We ran r2SCAN meta-GGA on the (10-12) surface of ThNi2 in P6/mmm (no spin) and found that its surface energy is 1.56 J/m2.
When the (0001) facet of LaNi$_3$Ge$_2$ in #194 (non-spin-polarized) is calculated with r2SCAN meta-GGA, the surface energy is 1.52 J/m2.
We ran r2SCAN meta-GGA on the (111) surface of Sr6NbO8 in Fm-3m and found that its surface energy is 0.56 J/m2.
When the (10-1) surface of TcIn32As7P24 in P1 is calculated with r2SCAN+rVV10, the surface energy is 0.77 J/m2.